First-principles data

amorphous InGaZnO4 (a-InGaZnO4), O atom (bonded to 1 In, 2 Ga and 1 Zn; 2.58 Å from the defect) at an O vacancy holding one H (charge +1; as H on metal; the missing O was bonded to 2 In and 1 Ga; nearest metals Ga at 1.8 Å, In at 2.2 Å, In at 3.0 Å, Ga at 3.7 Å and Ga at 3.7 Å) by r²SCAN (remark: such values missed their lab check; a learned potential made the glass; the sign means little, as η is near 1) → NQCC C_Q for ¹⁷O -3.79 MHz, asymmetry parameter of the nuclear quadrupole interaction 0.93